{"compound": "monoclinic CoNi2Cu", "space_group": "No. 12", "system": "+2% isotropic strain within the (001) plane", "method": "DFT-PBEsol", "d_max from Ni to its first coordination shell [Å]": 2.517, "lattice strain perpendicular to the (001) planes [%]": -1.977}
{"compound": "monoclinic PdNi3Ge4", "space_group": "No. 6", "system": "-1.6% isotropic strain within the (010) plane", "method": "DFT-PBEsol", "d_max from Ni to its first coordination shell [Å]": 2.811, "lattice strain perpendicular to the (010) planes [%]": 2.190}
{"compound": "monoclinic Ni4GeSi3", "space_group": "No. 6", "system": "+2.4% isotropic strain within the (010) plane", "method": "DFT-PBE", "d_max from Ni to its first coordination shell [Å]": 2.862, "lattice strain perpendicular to the (010) planes [%]": -4.016}
{"compound": "monoclinic CoNi7SiGe7", "space_group": "No. 8", "system": "+0.75% isotropic strain within the (100) plane", "method": "DFT-PBEsol", "d_max from Ni to its first coordination shell [Å]": 2.851, "lattice strain perpendicular to the (100) planes [%]": -0.843}
{"compound": "m-Ni4B3", "system": "-2% isotropic strain within the (001) plane", "method": "DFT (LDA)", "d_max from Ni to its first coordination shell [Å]": 2.220, "lattice strain perpendicular to the (001) planes [%]": 1.960}
{"compound": "orthorhombic Ni3Cu3Sn2", "space_group": "No. 38", "system": "+1.2% isotropic strain within the (100) plane", "method": "DFT-PBE", "d_max from Ni to its first coordination shell [Å]": 2.887, "lattice strain perpendicular to the (100) planes [%]": -1.045}
{"compound": "orthorhombic TiNiSi", "space_group": "No. 62", "system": "-1.5% isotropic strain within the (100) plane", "method": "DFT-PBE", "d_max from Ni to its first coordination shell [Å]": 2.908, "lattice strain perpendicular to the (100) planes [%]": 1.175}
{"compound": "monoclinic RuNiSi2", "space_group": "No. 4", "system": "-2.4% isotropic strain within the (001) plane", "method": "DFT-PBEsol", "d_max from Ni to its first coordination shell [Å]": 2.841, "lattice strain perpendicular to the (001) planes [%]": 2.457}
{"compound": "Co3Ni2Si10", "space_group": "C2/m", "system": "-2.4% biaxial strain in the (001) plane", "method": "DFT-PBE", "d_max from Ni to its first coordination shell [Å]": 2.366, "lattice strain perpendicular to the (001) planes [%]": 2.536}
{"compound": "monoclinic PtRuNi2Si4", "space_group": "No. 6", "system": "-0.8% isotropic strain within the (001) plane", "method": "DFT-PBE", "d_max from Ni to its first coordination shell [Å]": 2.878, "lattice strain perpendicular to the (001) planes [%]": 0.722}
{"compound": "monoclinic AgCu3Ni2Sn2", "space_group": "No. 6", "system": "+2% isotropic strain within the (001) plane", "method": "DFT-PBEsol", "d_max from Ni to its first coordination shell [Å]": 2.880, "lattice strain perpendicular to the (001) planes [%]": -2.009}
{"compound": "monoclinic PtPdNi2Ge4", "space_group": "No. 6", "system": "+2% isotropic strain within the (001) plane", "method": "DFT-PBEsol", "d_max from Ni to its first coordination shell [Å]": 2.546, "lattice strain perpendicular to the (001) planes [%]": -2.160}
{"compound": "orthorhombic FePtPdNi", "space_group": "No. 47", "system": "P = 16 GPa", "method": "DFT-PBE", "d_max from Ni to its first coordination shell [Å]": 2.667, "relative change in volume ΔV/V_0 [%]": -6.747}
{"compound": "orthorhombic NiCu", "space_group": "No. 65", "method": "DFT-PBE", "d_max from Ni to its first coordination shell [Å]": 2.949}
{"compound": "orthorhombic NiCoPt2", "space_group": "No. 65", "method": "DFT-PBEsol", "d_max from Ni to its first coordination shell [Å]": 2.672}
{"compound": "monoclinic Pt2IrNiSi4", "space_group": "No. 6", "system": "-1.5% [001] uniaxial strain", "method": "DFT-PBE", "d_max from Ni to its first coordination shell [Å]": 2.885, "average transverse strain [%]": 0.501}
{"compound": "monoclinic Co2Ni3Si10", "space_group": "No. 12", "system": "-2% isotropic strain within the (001) plane", "method": "DFT-PBE", "d_max from Ni to its first coordination shell [Å]": 2.354, "lattice strain perpendicular to the (001) planes [%]": 1.895}
{"compound": "orthorhombic CoNiB", "space_group": "No. 46", "system": "-0.5% isotropic strain within the (001) plane", "method": "DFT-PBE", "d_max from Ni to its first coordination shell [Å]": 2.682, "lattice strain perpendicular to the (001) planes [%]": 0.484}
{"compound": "monoclinic PtCo2NiB4", "space_group": "No. 6", "system": "-1% isotropic strain within the (100) plane", "method": "DFT-r2SCAN", "d_max from Ni to its first coordination shell [Å]": 2.217, "lattice strain perpendicular to the (100) planes [%]": 1.072}
{"compound": "orthorhombic Mn3Ni3Sn2", "space_group": "No. 38", "system": "+2.4% isotropic strain within the (001) plane", "method": "DFT-PBEsol", "d_max from Ni to its first coordination shell [Å]": 2.842, "lattice strain perpendicular to the (001) planes [%]": -2.248}
{"compound": "orthorhombic Ag2NiSn", "space_group": "No. 59", "system": "P = 20 GPa", "method": "DFT-PBEsol", "d_max from Ni to its first coordination shell [Å]": 2.809, "relative change in volume ΔV/V_0 [%]": -11.13}
{"compound": "monoclinic PtNi3Si4", "space_group": "No. 6", "system": "-0.5% isotropic strain within the (001) plane", "method": "DFT-PBEsol", "d_max from Ni to its first coordination shell [Å]": 2.767, "lattice strain perpendicular to the (001) planes [%]": 0.523}
{"compound": "monoclinic Co2Pt2PdNi", "space_group": "No. 12", "system": "P = 6 GPa", "method": "DFT-PBE", "d_max from Ni to its first coordination shell [Å]": 2.690, "relative change in volume ΔV/V_0 [%]": -2.702}
{"compound": "PtNiGeSi", "space_group": "Pmn21", "system": "+3% uniaxial strain along [010]", "method": "DFT-PBEsol", "d_max from Ni to its first coordination shell [Å]": 3.129, "average transverse strain [%]": -1.177}